First-principles data

* ScInAl2S6 [R3, no. 146], Ga-on-Al substitution (site 1 of 2), 1/8 substitution: PET-OMat-S (machine-learned potential) substitution energy E_sub 1.4 eV